Simulation summary

ScInAl2N4 (space group I-4, No. 82), (001) in-plane biaxial strain of -3%; DFT (PBEsol); energy relative to the unstrained structure 13.46 meV per atom; average in-plane stress (σxx + σyy)/2 (tensile > 0) -5.963 GPa
wurtzite GaAs, (0001) in-plane biaxial strain of +0.75%; Tersoff (force field); energy relative to the unstrained structure 1.068 meV per atom; average in-plane stress (σxx + σyy)/2 (tensile > 0) 1.004 GPa
orthorhombic PtSi, (001) in-plane biaxial strain of -2.4%; PET-OMat-S (machine-learned potential); energy relative to the unstrained structure 16.49 meV per atom; average in-plane stress (σxx + σyy)/2 (tensile > 0) -7.057 GPa
AgInPCl (space group P3m1), +4.5% biaxial strain in the (10-10) plane; DFT (PBEsol); energy relative to the unstrained structure 22.91 meV per atom; average in-plane stress (σxx + σyy)/2 (tensile > 0) 3.070 GPa
Sb2S3, atomically thin sheet, uniaxial strain εxx = -1.6%, x ∥ shortest lattice vector; PBE+D4; energy relative to the unstrained structure 1.613 meV per atom; uniaxial membrane stress (negative in compression) -1.257 N/m
Pb2SeTe (space group Pmc21, No. 26), (100) in-plane biaxial strain of +3%; MACE-MPA-0 (machine-learned potential); energy relative to the unstrained structure 8.114 meV per atom; average in-plane stress (σxx + σyy)/2 (tensile > 0) 1.195 GPa
Mg2ZnO3 (space group P-3m1), +1.5% biaxial strain in the (0001) plane, other dimensions held; PET-OMat-S (machine-learned potential); energy relative to the unstrained structure 5.070 meV per atom; average in-plane stress (σxx + σyy)/2 (tensile > 0) 5.362 GPa
NiAs-type MgTe (space group P63/mmc, No. 194), (10-10) in-plane biaxial strain of -2%; SevenNet-l3i5+D3(BJ) (machine-learned potential); energy relative to the unstrained structure 5.168 meV per atom; average in-plane stress (σxx + σyy)/2 (tensile > 0) -1.649 GPa
MgZnO2 (space group P-6m2, No. 187), ε_[0001] = -0.8%, uniaxial; DFT (PBEsol); energy relative to the unstrained structure 0.420 meV per atom; uniaxial stress (tension positive) -1.362 GPa
V2WMoS8 (space group Pmm2, No. 25), (010) in-plane biaxial strain of +0.75%; DFT-LDA; energy relative to the unstrained structure 1.439 meV per atom; average in-plane stress (σxx + σyy)/2 (tensile > 0) 1.944 GPa
MnFe2Si (space group R-3m, No. 166), (11-20) in-plane biaxial strain of +1.5%; MACE-MPA-0 (machine-learned potential); energy relative to the unstrained structure 5.816 meV per atom; average in-plane stress (σxx + σyy)/2 (tensile > 0) 5.526 GPa
TiVSi4 (space group Amm2, No. 38), (010) in-plane biaxial strain of +1.2%; DFT (PBEsol); energy relative to the unstrained structure 3.050 meV per atom; average in-plane stress (σxx + σyy)/2 (tensile > 0) 3.074 GPa